{"formula": "the reaction CH2CH* → C2H2* + H* on Ni/Si-terminated NiSi(111)", "xc": "rev-vdW-DF2", "carbon-hydrogen distance in the activated complex (bond being broken) [Å]": 1.83, "imaginary frequency of the transition state (magnitude, rigid slab) [1/cm]": 575, "Q_ads^TS (Bader, net) [e]": -1.93, "zero-point energy correction to the forward activation energy [eV]": -0.15}
{"formula": "surface reaction CH2CCHCH* + O* ⟶ CHCHCCH* + OH* on the Rh(111) slab", "xc": "rev-vdW-DF2", "carbon-hydrogen distance in the activated complex (bond being broken) [Å]": 1.45, "TS H···O distance (bond formation) [Å]": 1.31, "imaginary frequency of the transition state (magnitude, rigid slab) [1/cm]": 1660, "Q_ads^TS (Bader, net) [e]": -1.05, "zero-point energy correction to the forward activation energy [eV]": -0.16}
{"formula": "CHC* → C2* + H* on Ru(0001) precovered with 3.9 CN/nm²", "case": "1.02 nm² surface supercell", "xc": "rev-vdW-DF2", "carbon-hydrogen distance in the activated complex (bond being broken) [Å]": 1.61, "imaginary frequency of the transition state (magnitude, rigid slab) [1/cm]": 947, "Q_ads^TS (Bader, net) [e]": -0.78, "zero-point energy correction to the forward activation energy [eV]": -0.16}
{"formula": "reaction Sc(CH3CH(CH2)CH3)Cl2* → Sc(CH3C(CH2)CH3)Cl2* + H* on Al/Sc-terminated Al3Sc(111)", "xc": "rev-vdW-DF2", "remark": "the barrier may be too low, as DFT didn't follow the whole path", "carbon-hydrogen distance in the activated complex (bond being broken) [Å]": 1.68, "imaginary frequency of the transition state (magnitude, rigid slab) [1/cm]": 625, "Q_ads^TS (Bader, net) [e]": -0.64, "zero-point energy correction to the forward activation energy [eV]": -0.15}
{"formula": "H elimination from cyclo[CH2CH2CH2CHCHCH]* on Cu(111) to give chd* + H*", "case": "chd: 1,3-cyclohexadiene", "xc": "rev-vdW-DF2", "carbon-hydrogen distance in the activated complex (bond being broken) [Å]": 1.63, "imaginary frequency of the transition state (magnitude, rigid slab) [1/cm]": 836, "Q_ads^TS (Bader, net) [e]": -0.25, "zero-point energy correction to the forward activation energy [eV]": -0.17}
{"formula": "CH3CH2C(a) → CH3CHC(a) + H(a) on the Si-terminated (110) face of Mo3Si", "xc": "rev-vdW-DF2", "carbon-hydrogen distance in the activated complex (bond being broken) [Å]": 1.65, "imaginary frequency of the transition state (magnitude, rigid slab) [1/cm]": 778, "Q_ads^TS (Bader, net) [e]": -1.33, "zero-point energy correction to the forward activation energy [eV]": -0.13}
{"formula": "the reaction HCO* → CO* + H* on Ni-terminated δ-Ni2Si(100) (axes b < a < c)", "xc": "rev-vdW-DF2", "carbon-hydrogen distance in the activated complex (bond being broken) [Å]": 1.34, "imaginary frequency of the transition state (magnitude, rigid slab) [1/cm]": 479, "Q_ads^TS (Bader, net) [e]": -0.27, "zero-point energy correction to the forward activation energy [eV]": -0.16}
{"formula": "reaction C2H5(a) → C2H4(a) + H(a) on RhSi(011) in the MnP structure with Si termination (axes b < a < c)", "xc": "rev-vdW-DF2", "carbon-hydrogen distance in the activated complex (bond being broken) [Å]": 1.72, "imaginary frequency of the transition state (magnitude, rigid slab) [1/cm]": 601, "Q_ads^TS (Bader, net) [e]": -0.61, "zero-point energy correction to the forward activation energy [eV]": -0.17}
{"formula": "reaction Mo(C6H6)2* → Mo(cyclo[CCHCHCHCHCH])(C6H6)* + H* on Mo(111)", "xc": "rev-vdW-DF2", "carbon-hydrogen distance in the activated complex (bond being broken) [Å]": 1.66, "imaginary frequency of the transition state (magnitude, rigid slab) [1/cm]": 930, "Q_ads^TS (Bader, net) [e]": -0.77, "zero-point energy correction to the forward activation energy [eV]": -0.15}
{"formula": "reaction Mo((CH3)3CN)* → Mo(CH3C(CH2)(CH3)N)* + H* on Mo/N-terminated β-Mo2N(001)", "xc": "rev-vdW-DF2", "carbon-hydrogen distance in the activated complex (bond being broken) [Å]": 1.60, "imaginary frequency of the transition state (magnitude, rigid slab) [1/cm]": 1031, "Q_ads^TS (Bader, net) [e]": -0.66, "zero-point energy correction to the forward activation energy [eV]": -0.16}
{"formula": "CH3C(CH3)N(a) → CH3C(CH2)N(a) + H(a) on the Al-terminated (110) face of Al3Ta", "xc": "rev-vdW-DF2", "carbon-hydrogen distance in the activated complex (bond being broken) [Å]": 1.66, "imaginary frequency of the transition state (magnitude, rigid slab) [1/cm]": 923, "Q_ads^TS (Bader, net) [e]": -1.86, "zero-point energy correction to the forward activation energy [eV]": -0.18}
{"formula": "reaction Rh(Cp)* → Rh(cyclo[CCHCHCHCH])* + H* on Al/Rh-terminated RhAl(110)", "xc": "rev-vdW-DF2", "carbon-hydrogen distance in the activated complex (bond being broken) [Å]": 1.64, "imaginary frequency of the transition state (magnitude, rigid slab) [1/cm]": 792, "Q_ads^TS (Bader, net) [e]": -0.93, "zero-point energy correction to the forward activation energy [eV]": -0.18}
{"formula": "elementary step CH3CH2OH* + * → CH3CHOH* + H* on Co(0001)", "xc": "rev-vdW-DF2", "carbon-hydrogen distance in the activated complex (bond being broken) [Å]": 1.55, "imaginary frequency of the transition state (magnitude, rigid slab) [1/cm]": 887, "Q_ads^TS (Bader, net) [e]": -0.18, "zero-point energy correction to the forward activation energy [eV]": -0.17}
{"formula": "elementary step CH3CHO* + * → CH3CO* + H* on Ir(111)", "xc": "rev-vdW-DF2", "remark": "the saddle is mainly another motion than the bond's breaking", "carbon-hydrogen distance in the activated complex (bond being broken) [Å]": 1.16, "imaginary frequency of the transition state (magnitude, rigid slab) [1/cm]": 59, "Q_ads^TS (Bader, net) [e]": -0.35, "zero-point energy correction to the forward activation energy [eV]": -0.05}
{"formula": "elementary step CH3C(CH)CH2* + * → CH3C(CH)CH* + H* on W(110)", "xc": "rev-vdW-DF2", "carbon-hydrogen distance in the activated complex (bond being broken) [Å]": 1.63, "imaginary frequency of the transition state (magnitude, rigid slab) [1/cm]": 893, "Q_ads^TS (Bader, net) [e]": -1.38, "zero-point energy correction to the forward activation energy [eV]": -0.15}
{"formula": "dissociation of adsorbed Ni(C2H5)Cl into adsorbed Ni(C2H4)Cl and H on the Al/Ni-terminated NiAl(110) surface", "xc": "rev-vdW-DF2", "remark": "the barrier may be too low, as DFT didn't follow the whole path", "carbon-hydrogen distance in the activated complex (bond being broken) [Å]": 1.44, "imaginary frequency of the transition state (magnitude, rigid slab) [1/cm]": 865, "Q_ads^TS (Bader, net) [e]": -0.96, "zero-point energy correction to the forward activation energy [eV]": -0.10}
{"formula": "CH3CH* → CH3C* + H* on the Al-terminated θ-CuAl2(001) surface", "xc": "rev-vdW-DF2", "remark": "the surface itself rearranges", "carbon-hydrogen distance in the activated complex (bond being broken) [Å]": 1.60, "imaginary frequency of the transition state (magnitude, rigid slab) [1/cm]": 1186, "Q_ads^TS (Bader, net) [e]": -2.08, "zero-point energy correction to the forward activation energy [eV]": -0.19}
{"formula": "HCHO(a) → HCO(a) + H(a) on the Si-terminated (111) face of NiSi2", "xc": "rev-vdW-DF2", "carbon-hydrogen distance in the activated complex (bond being broken) [Å]": 1.60, "imaginary frequency of the transition state (magnitude, rigid slab) [1/cm]": 870, "Q_ads^TS (Bader, net) [e]": -1.26, "zero-point energy correction to the forward activation energy [eV]": -0.15}
{"formula": "elementary step CH3CH* + * → CH2CH* + H* on Pt(111)", "xc": "rev-vdW-DF2", "carbon-hydrogen distance in the activated complex (bond being broken) [Å]": 1.54, "imaginary frequency of the transition state (magnitude, rigid slab) [1/cm]": 761, "Q_ads^TS (Bader, net) [e]": 0.11, "zero-point energy correction to the forward activation energy [eV]": -0.13}
{"formula": "the reaction Mo(N(CH3)2)* → Mo(CH3NCH2)* + H* on Si-terminated hexagonal MoSi2(10-11)", "xc": "rev-vdW-DF2", "remark": "the surface itself rearranges; the barrier may be too low, as DFT didn't follow the whole path", "carbon-hydrogen distance in the activated complex (bond being broken) [Å]": 1.63, "imaginary frequency of the transition state (magnitude, rigid slab) [1/cm]": 730, "Q_ads^TS (Bader, net) [e]": 0.25, "zero-point energy correction to the forward activation energy [eV]": -0.16}
{"formula": "the reaction C2H5* → CH3CH* + H* on Al-terminated γ-TiAl(110)", "xc": "rev-vdW-DF2", "carbon-hydrogen distance in the activated complex (bond being broken) [Å]": 1.50, "imaginary frequency of the transition state (magnitude, rigid slab) [1/cm]": 997, "Q_ads^TS (Bader, net) [e]": -1.50, "zero-point energy correction to the forward activation energy [eV]": -0.21}
{"formula": "reaction CH2N* → HCN* + H* on Si-terminated ZrSi2(021) (axes c < a < b)", "xc": "rev-vdW-DF2", "carbon-hydrogen distance in the activated complex (bond being broken) [Å]": 1.67, "imaginary frequency of the transition state (magnitude, rigid slab) [1/cm]": 998, "Q_ads^TS (Bader, net) [e]": -2.26, "zero-point energy correction to the forward activation energy [eV]": -0.15}
{"formula": "reaction Hf(N(CH3)2)4* → Hf(CH3NCH2)(N(CH3)2)3* + H* on Hf/N-terminated HfN(100)", "xc": "rev-vdW-DF2", "remark": "the program warned about an electronic state; the barrier may be too low, as DFT didn't follow the whole path", "carbon-hydrogen distance in the activated complex (bond being broken) [Å]": 1.45, "imaginary frequency of the transition state (magnitude, rigid slab) [1/cm]": 1103, "Q_ads^TS (Bader, net) [e]": -1.06, "zero-point energy correction to the forward activation energy [eV]": -0.15}
{"formula": "elementary step cyclo[CCCH2CHCCCHCH]* → cyclo[CCCHCHCCCHCH]* + H* on the Al/Ir-terminated IrAl(110) surface", "xc": "rev-vdW-DF2", "carbon-hydrogen distance in the activated complex (bond being broken) [Å]": 1.50, "imaginary frequency of the transition state (magnitude, rigid slab) [1/cm]": 876, "Q_ads^TS (Bader, net) [e]": -1.78, "zero-point energy correction to the forward activation energy [eV]": -0.16}